α-PbO2-type magnesium fluoride, aluminum dopant on a magnesium site (AlMg) by r2SCAN with HSE06 band edges (remark: further charges may be stable) → unpaired electron count at charge +1 0.00, unpaired electron count at charge 0 1
Sr₄Nb₂O₉ in P6₃/m, manganese dopant on a niobium site (MnNb) by r2SCAN with HSE06 band edges → unpaired electron count at charge +2 0.00, unpaired electron count at charge +1 1, unpaired electron count at charge 0 2, unpaired electron count at charge -1 3, unpaired electron count at charge -2 4
wurtzite-stannite Cu2CdGeS4 in Pmn21, Ge on Cu's site by r2SCAN with HSE06 band edges (remark: further charges may be stable) → unpaired electron count at charge +2 1, unpaired electron count at charge +1 0.00
WO(P₂O₇) in C2/m, oxygen self-interstitial (Oᵢ) by r2SCAN+rVV10 with HSE06 band edges → unpaired electron count at charge +2 2, unpaired electron count at charge +1 1, unpaired electron count at charge 0 0.00, unpaired electron count at charge -2 0.00
Lu2Ti4O11 in C2/c, Nb on Ti's site, site 8f at 0.03 0.48 0.4 by r2SCAN with HSE06 band edges → unpaired electron count at charge +1 0.00, unpaired electron count at charge 0 1, unpaired electron count at charge -1 0.00
Lu₄Hf₃O₁₂ in P-1, chlorine dopant on an oxygen site (ClO), 2i Wyckoff site with reduced coordinates (0.41, 0.58, 0.18) by r2SCAN with HSE06 band edges (remark: further charges may be stable) → unpaired electron count at charge +1 0.00, unpaired electron count at charge 0 1
silver gallium telluride (AgGaTe₂) in I-42d, silver antisite on the gallium site (AgGa) by r2SCAN+rVV10 with HSE06 band edges → unpaired electron count at charge -1 1, unpaired electron count at charge -2 0.00
CaAlO(BO₃) in Ccc2, magnesium dopant on an aluminum site (MgAl) by r2SCAN with HSE06 band edges (remark: further charges may be stable) → unpaired electron count at charge 0 1, unpaired electron count at charge -1 0.00
wollastonite (calcium metasilicate) in P-1, missing calcium atom (VCa), 2i Wyckoff site with reduced coordinates (0.03, 0.25, 0.01) by r2SCAN with HSE06 band edges → unpaired electron count at charge -1 1, unpaired electron count at charge -2 0.00
diamond (carbon), fluorine in an interstitial position (Fᵢ) by r2SCAN with HSE06 band edges → unpaired electron count at charge +1 0.00, unpaired electron count at charge 0 1
Zn(NH₃)CO₃ in Pna2₁, missing nitrogen atom (VN) by r2SCAN+rVV10 with HSE06 band edges → unpaired electron count at charge +1 0.00, unpaired electron count at charge 0 1
magnesium cyanamide (MgCN₂) in R-3m, magnesium self-interstitial (Mgᵢ) by r2SCAN with HSE06 band edges → unpaired electron count at charge +2 0.00, unpaired electron count at charge +1 1, unpaired electron count at charge 0 0.00
ordered PbZr₀.₅Ti₀.₅O₃ in P4mm, aluminum dopant on a zirconium site (AlZr) by r2SCAN with HSE06 band edges → unpaired electron count at charge +1 0.00, unpaired electron count at charge 0 1, unpaired electron count at charge -1 0.00
Ba2SeS in R-3m, S vacancy by r2SCAN+rVV10 with HSE06 band edges (remark: further charges may be stable) → unpaired electron count at charge +2 0.00, unpaired electron count at charge +1 1, unpaired electron count at charge 0 0.00
CdZnS2 in Pmc21, Li on Zn's site by r2SCAN with HSE06 band edges → unpaired electron count at charge +1 0.00, unpaired electron count at charge 0 1, unpaired electron count at charge -1 0.00
NdCuS₂ in P2₁/c, manganese dopant on a copper site (MnCu) by r2SCAN with HSE06 band edges → unpaired electron count at charge +1 5, unpaired electron count at charge 0 4
Rb2PtCl6 in Fm-3m, interstitial Li by r2SCAN+rVV10 with HSE06 band edges (remark: further charges may be stable) → unpaired electron count at charge +1 0.00, unpaired electron count at charge 0 1
SrAl2GeO6 in C2/c, N on O's site, site 8f at 0.14 0.21 0.7 by r2SCAN with HSE06 band edges → unpaired electron count at charge +1 2, unpaired electron count at charge 0 1, unpaired electron count at charge -1 0.00
strontium gallate (SrGa₂O₄) in P2₁/c, lithium dopant on a strontium site (LiSr), reduced coordinates (0.46, 0.74, 0.15), position 4e by r2SCAN with HSE06 band edges → unpaired electron count at charge +2 1, unpaired electron count at charge +1 0.00, unpaired electron count at charge 0 1, unpaired electron count at charge -1 0.00
CdIn₄As₄Se in R3m, chromium dopant on an indium site (CrIn), 3a (0, 0, 0.4) by r2SCAN+rVV10 with HSE06 band edges → unpaired electron count at charge +1 2, unpaired electron count at charge 0 3
β-zinc pyrophosphate, oxygen self-interstitial (Oᵢ) by r2SCAN with HSE06 band edges (remark: further charges may be stable) → unpaired electron count at charge 0 0.00, unpaired electron count at charge -1 1, unpaired electron count at charge -2 0.00
ordered GeSe₀.₇₅S₀.₂₅ in P-1, vanadium dopant on a germanium site, 2i Wyckoff site with reduced coordinates (0.24, 0.62, 0.62) by r2SCAN+rVV10 with HSE06 band edges → unpaired electron count at charge 0 3
boron nitride (BN) in P6₃/mmc, nitrogen antisite on the boron site (NB) by r2SCAN+rVV10 with HSE06 band edges (remark: further charges may be stable; The perfect crystal gains by a distortion that a defect or a carrier set off in another calculation, so it is probably unstable at 0 K, and these numbers are for the undistorted form) → unpaired electron count at charge +1 1, unpaired electron count at charge 0 0.00
ordered Ba₀.₂₅Sr₀.₇₅F₂ in Pm-3m, barium self-interstitial (Baᵢ) by r2SCAN with HSE06 band edges → unpaired electron count at charge +2 0.00, unpaired electron count at charge +1 1, unpaired electron count at charge 0 2